diamond (Fd-3m) with Bi on 1.56% of the C sites (2.8×10²¹ cm⁻³), periodic array of neutral dopants, at the undoped r2SCAN lattice, no spin-orbit coupling by HSE06 on r2SCAN geometries (remark: not checked against measurements) => computed undoped host band gap 5.295 eV
cubic O₃Sc₂, pair made of a scandium-site vacancy and interstitial hydrogen, charge 0, on the Sc site with 6 O at 2.08 to 2.16 Å, atom: O with 3 Sc at 2.01 to 2.04 Å, 2.4 Å from the defect by DFT-r2SCAN => net Bader charge on O in the ground state -1.33 e, change in O Bader charge relative to the perfect crystal 0.05 e
amorphous In-Ga oxide (In:Ga = 1:2), Ga atom (bonded to 5 O; to 4 O without the defect; 2.40 Å from the defect) at interstitial H (charge -1; as a hydroxyl; nearest metals Ga at 2.4 Å, Ga at 2.4 Å, Ga at 2.5 Å, In at 2.6 Å and Ga at 3.1 Å) by DFT-r2SCAN (remark: such values missed their lab check; a learned potential made the glass; metals trap two of the electrons, and in HSE06 such forms are almost never as stable as charge +1; includes a lasting rearrangement of the glass) => C_Q(⁷¹Ga) -23.0 MHz, η (EFG) 0.41
the reaction Si2H6* → SiH3SiH2* + H* on Si-terminated MnP-type RhSi(011) (axes b < a < c) precovered with 4.4 CH2CHCH2 per nm², 1.58 nm² cell by optB88-vdW//rev-vdW-DF2 (remark: the same calculation in rev-vdW-DF2 missed its lab check on clean surfaces' barriers; the layer rearranges into a higher form than its reference, and a lower one may exist; the barrier may be too high, as the path starts above the reactants' lowest state; the saddle is mainly another motion than the bond's breaking) => E_a,rev (from separately adsorbed products) 1.76 eV
dissociative ionization of isolated Mg(OH)(Me-amd) by electron impact, forming the Mg(OH)⁺ ion, a neutral Me-amd fragment and 2 electrons, Me-amd: N,N'-dimethylacetamidinato by B2GP-PLYP-D3(BJ)//ωB97X-D3(BJ) (remark: not checked against measurements) => E_th (thermochemical, 0 K) 11.89 eV
amorphous-phase Y₂O₃, one He atom, at one cell's bottleneck, in a ring of 3 Y and 3 O atoms, centred 1.93 Å from the nearest atom of the undisturbed glass, closest contact He to O 2.12 Å by rev-vdW-DF2 on r2SCAN+rVV10 geometries (remark: not checked against measurements; a learned potential made the glass) => energy barrier for permeation from the gas phase to the highest saddle point on the most favourable path through the glass 1.48 eV, energy barrier for diffusion along the easiest path through the glass (highest point minus lowest-energy site) 1.16 eV
bare (111)-oriented platinum surface, B atom (in BCl2; bonded to 2 Cl, and to 2 Pt of the surface) of the adsorbed product of the step BCl3 → BCl2* + Cl*, coverage 0.94 per nm² by RPBE ΔSCF on r2SCAN+rVV10 geometries (remark: not checked against measurements; the program warned about the relaxation's electronic state; the product may have lower forms) => B 1s BE shift from B with 3 bonded Cl neighbors in BCl₃ vapor (WF of the adsorbate-free surface added) -3.95 eV
an α-In2Se3-type monolayer of AlInSe2Te (Se-Al-Te-In-Se from the bottom), the polar form is the one with its fourfold metal below, in a form with sixfold metals and the middle anion centred (AbCaB), on its own relaxed lattice by r2SCAN+rVV10 (remark: not checked against measurements) => ΔE relative to the polar phase 17.95 meV per 5-atom cell
amorphous multicomponent oxide with In, Ga and Zn cations in a mole ratio of 3:1:1, O atom (neighbours Zn at 1.91 Å (which has 4 O), In at 2.04 Å (4 O), In at 2.11 Å (5 O); 2.33 Å from the defect) at an O vacancy (charge 0; the missing O was bonded to 2 In and 2 Zn; nearest metals Zn at 1.5 Å, In at 1.9 Å, In at 2.3 Å, Zn at 2.3 Å and Zn at 3.5 Å), 1 eV broadening, energy scale calibrated to ZnO's measured peak by r2SCAN with a full core hole (remark: such values missed their lab check; a learned potential made the glass; it may ionize in a larger cell) => rising-edge energy at 0.25 Mb in the O K-edge absorption spectrum 531.08 eV, center of mass of the O K-edge XAS spectrum between 528 and 548 eV 538.48 eV, O K-edge XAS peak position (1st of 3 peaks) 533.7 eV, energy of the 2nd of 3 peaks in the O K-edge XANES 539.5 eV, hν at O K-edge XAS peak 3 of 3 544.0 eV
amorphous ternary oxide containing indium and zinc in a mole ratio of 1 to 3, Zn atom (bonded to 4 O; 3.69 Å from the defect) at interstitial H (charge +1; as a hydroxyl; nearest metals Zn at 2.4 Å, Zn at 2.4 Å, Zn at 2.6 Å, In at 2.6 Å and In at 2.9 Å) by DFT-r2SCAN (remark: not checked against measurements; a learned potential made the glass; without the cell's charged background, about 0.2 eV higher per unit of positive charge; with the core hole its sign may differ) => initial-state ΔBE(Zn 1s) vs. the Zn mean in the defect-free film -0.20 eV, initial-state Zn 1s core-level binding energy shift relative to the same atom in the defect-free structure 0.00 eV
diamond cubic Si [Fd-3m], In on Si's site next to interstitial Cr, charge 0, spin 5/2, about C3v symmetry by DFT-HSE06 => spin population summed over all Cr atoms 4.02 electrons, spin population summed over all In atoms 0.05 electrons, spin population summed over all Si atoms 0.93 electrons
corundum (Al₂O₃), mercury-for-aluminum substitution, charge +2, spin 1/2, about C1 symmetry, nucleus: O with 3 Al at 1.84 to 1.96 Å and 1 Hg at 2.10 Å, 4.22 Å from the atom with the most spin by PBEsol on HSE06 geometries => ¹⁷O Fermi contact term -27.6 MHz, anisotropic part b of the ¹⁷O hyperfine interaction (A∥ = a_iso + 2b) -37.9 MHz, quadrupolar coupling constant χ of oxygen-17 -5.20 MHz, spin density integrated over the atom's Voronoi cell 0.225 electrons
fragmentation of surface-bound AlH(CH₃)₂ into surface-bound AlH(CH₃) and CH₃ on aluminum-terminated Al₃Ti(110) with 17.1 predeposited aluminum atoms per square nanometer, 1.4 nm² cell by harmonic transition-state theory on rev-vdW-DF2 (remark: this method missed its lab check on clean surfaces' barriers; the barrier may be too high, as the path starts above the reactants' lowest state) => log10(k_f/s⁻¹) at 200 °C 8.3, log10(k_f/s⁻¹) at 300 °C 8.9, log10(k_f/s⁻¹) at 400 °C 9.4, log10 of the reverse rate coefficient in s⁻¹ per surface site at 300 °C, for unit coverages of the reacting species 9.9, log10 of the reaction probability per incident gas molecule at 300 °C 0.0
gaseous GeF(OH)2, name: fluorodihydroxogermanium by G0W0@ωB97X-D3(BJ)//ωB97X-D3(BJ) (remark: not checked against measurements) => electron binding energy of occupied level 1, numbered downward from the highest with degenerate levels taken together 9.8 eV, electron binding energy of occupied level 2, numbered downward from the highest with degenerate levels taken together 12.3 eV, electron binding energy of occupied level 3, numbered downward from the highest with degenerate levels taken together 12.6 eV, electron binding energy of occupied level 4, numbered downward from the highest with degenerate levels taken together 13.1 eV, electron binding energy of occupied level 5, numbered downward from the highest with degenerate levels taken together 13.3 eV, electron binding energy of occupied level 6, numbered downward from the highest with degenerate levels taken together 13.8 eV
hexagonal GaN, pair made of a sulfur-for-nitrogen substitution and a nitrogen-site vacancy, charge +1, spin 1/2, about C1 symmetry, nucleus: Ga with 3 N at 1.95 to 1.96 Å and 1 Ga at 2.62 Å, 3.27 Å from the atom with the most spin by PBEsol on HSE06 geometries (remark: the isotropic part lacks core polarization) => ⁶⁹Ga isotropic hyperfine coupling 399 MHz, anisotropic part (A∥ − a_iso)/2 of the ⁶⁹Ga hyperfine interaction 23.7 MHz
the reactant complex of the gas-phase abstraction SiCl(CH3)3 + O → SiCl(CH2)(CH3)2 + OH, triplet by ωB97M-V//ωB97X-D3(BJ) (remark: not checked against measurements) => ΔH_298 with respect to the isolated reactants -6.6 kJ mol⁻¹
Al₂Pt [#225], fluorite-type structure, under a constant hydrostatic tension of 2 GPa, in tension along [111], other stresses relaxed, stress and strain counted from the hydrostatic state by DFT-r2SCAN (remark: past the first instability in r2SCAN) => minimum Pt–Al distance at maximum stress among atoms that are neighbors in the unstrained crystal 2.55 Å, length of the longest original Pt–Al bond at the stress maximum 3.13 Å, min. Al-Al distance at max. stress (neighbors defined at zero strain) 2.92 Å, largest separation of initially neighboring aluminum atoms at the highest stress reached 3.32 Å
amorphous ternary oxide containing gallium and zinc in a mole ratio of 1 to 2, O atom (of a hydroxyl; neighbours Zn at 1.94 Å (which has 4 O), Zn at 2.11 Å (4 O); H at 0.974 Å; 0.97 Å from the defect) at interstitial H (charge -1; as a hydroxyl; nearest metals Zn at 2.4 Å, Ga at 2.6 Å, Zn at 2.6 Å, Ga at 2.6 Å and Zn at 3.0 Å) by HSE06 on r2SCAN geometries (remark: such values missed their lab check; a learned potential made the glass; metals trap two of the electrons, and in HSE06 such forms are almost never as stable as charge +1; the sign means little, as η is near 1) => oxygen-17 quadrupolar coupling C_Q 5.65 MHz, η (EFG) 0.91
(101) surface of α-cristobalite SiO₂ with 4.9 Q³ silanols/nm², band of the antisymmetric C-H stretch of CH3 bonded to Si (6 modes per cell) at the reacting site before the step O-SiMe3* + WF6 → O-WF5* + SiMe3F (earlier: SiMe3(NMe2) binds at O-H and loses NMe2 as HNMe2), 1.6 nm² cell by r2SCAN+rVV10 => average length of the bonds undergoing the stretching vibration 1.095 Å, interatomic force constant along the bond axis, from the Cartesian Hessian 30.0 eV/Å²
bare NiSi(010), in the setting Pnma, whose b is the shortest axis, intact adsorbed Si(OEt)4, coverage 0.44 per nm² by r2SCAN on r2SCAN+rVV10 geometries (remark: the thin slab distorts; the surface is metastable, as it has a lower form) => work function after adsorption 3.43 eV
Ni2Si [Pnma], free-standing 1.75 nm thick (001) film, 30 atomic layers, both faces Ni-terminated and cut 0.64 Å above the next Si layer, 300 K, current along [010] by RPBE on rescaled r2SCAN geometries (remark: not checked against measurements) => ballistic-limit G/W (chemical potential shift Δμ = -0.2 eV) 10.0 G₀/nm, ballistic-limit G/W (chemical potential shift Δμ = -0.1 eV) 11.7 G₀/nm, ballistic-limit G/W (chemical potential shift Δμ = +0.1 eV) 13.2 G₀/nm, ballistic-limit G/W (chemical potential shift Δμ = +0.2 eV) 15.4 G₀/nm
potassium-substituted perovskite SrHfO₃ with 1 O vacancy, 2 K for Sr per 8 formula units, lowest arrangement found, stress-free, space group Pm by r2SCAN+rVV10 (remark: not checked against measurements) => average distance from Sr to its bonded neighbors 2.718 Å, length of the shortest bond to any strontium atom 2.510 Å, ECoN(Sr) 8.9, Δr_max(Sr) from the ideal site 0.21 Å, average distance from K to its bonded neighbors 2.974 Å, length of the shortest bond to any potassium atom 2.616 Å
reaction Ru(dmbd)(CO)3* → Ru(CH3C(CH)C(CH2)CH3)(CO)3* + H* on Al/Ru-terminated RuAl(110), dmbd: 2,3-dimethylbutadiene by rev-vdW-DF2 (remark: this method puts whole depositions too far uphill) => ΔE_r (each adsorbed species calculated separately) -1.05 eV
IrSi [#62], unsupported nanowire of diameter 0.86 nm with its axis along [001], made, 26 atoms per repeat, as Ir13Si13 by PBEsol + non-self-consistent spin-orbit coupling on rescaled r2SCAN geometries => g(E_F), electronic density of states per atom at the Fermi level 0.549 states/(eV atom)
reaction Ir(EtCp)(cod)* → Ir(cyclo[C(CHCH3)CHCHCHCH])(cod)* + H* on Ir(111) precovered with 5.6 CO per nm², 1.61 nm² cell, cod: 1,5-cyclooctadiene by harmonic transition-state theory on rev-vdW-DF2 (remark: this method missed its lab check on clean surfaces' barriers; the barrier may be too high, as the path starts above the reactants' lowest state; any barrier to entering the layer is left out; only an estimate, as no saddle converged; may be too fast, as any rise to the separated fragments isn't counted) => log10 of the unblocked reaction probability per gas-surface encounter at 300 °C (no blocking by the layer) -1.7
gaseous In(O2CH)2, name: bis(formato)indium by binary-encounter-Bethe (BEB) theory on Hartree-Fock orbitals with an ωB97M-V threshold (remark: this method missed its lab check) => total electron-impact ionization cross section at the peak 12.1 Å²
gaseous RhHCl, name: chlorohydridorhodium by binary-encounter-Bethe (BEB) theory on G0W0 levels//ωB97X-D3(BJ) (remark: not checked against measurements) => total electron-impact ionization cross section at the peak 10.7 Å², electron energy at which the ionization cross section peaks 72 eV
V_S–N complex near the a-HfO₂/1L-MoS₂ interface, 1.5 Å into the monolayer MoS2 from interface 1 by HSE06+D3(BJ) (remark: one site in one model; a nearby site is lower; a lower state of another sort isn't counted; a broken-symmetry spin state; not checked against measurements) => nitrogen binding energy (positive when bound, relative to the free atom) for a charge-conserving reaction at q = -1 6.44 eV
fluorinated monoclinic HfO2(001), with 7.6 bridging F per nm², B atom (bonded to 3 Cl, and to O of the surface) of intact adsorbed BCl3, coverage 0.95 per nm² by HSE06 ΔSCF on r2SCAN+rVV10 geometries (remark: not checked against measurements; one of several forms of this termination; the surface is metastable, as it has a lower form; partly dissociated, with a bond stretched by over 18%) => E_B(B 1s) − E_B(B 1s of B bonded to 3 Cl in gas-phase BCl₃) -1.78 eV
Ti [#194], He at a vacancy trap site, He next to 3 Ti, including the vacancy's formation, He taken from He gas by r2SCAN+rVV10 on rescaled r2SCAN geometries (remark: not checked against measurements) => solution energy without ZPE correction 3.97 eV, heat of solution with the ZPE correction calculated in r2SCAN 4.03 eV
monoclinic O₂Zr, pair made of an aluminum-for-zirconium substitution and a germanium-for-zirconium substitution, charge 0, spin 1/2, about C1 symmetry, nucleus: Zr with 7 O at 2.03 to 2.29 Å, 2.21 Å from the atom with the most spin by DFT-HSE06 (remark: a lower, rearranged state exists; the isotropic part is numerically unsure by about 3 MHz; the isotropic part lacks core polarization) => a_iso(⁹¹Zr) 4.12 MHz
InGaZnO₄ (amorphous, low density, 5.53 g/cm³), O atom (neighbours Ga at 1.83 Å (which has 5 O), In at 2.12 Å (6 O), In at 2.13 Å (5 O)), defect-free, quenched sample 6, 1 eV broadening, energy scale calibrated to ZnO's measured peak by r2SCAN with a full core hole (remark: such values missed their lab check; a learned potential made the glass) => rising-edge energy at 0.25 Mb in the O K-edge absorption spectrum 531.99 eV, center of mass of the O K-edge XAS spectrum between 528 and 548 eV 538.52 eV, O K-edge XAS peak position (1st of 2 peaks) 534.7 eV, energy of the 2nd of 2 peaks in the O K-edge XANES 538.3 eV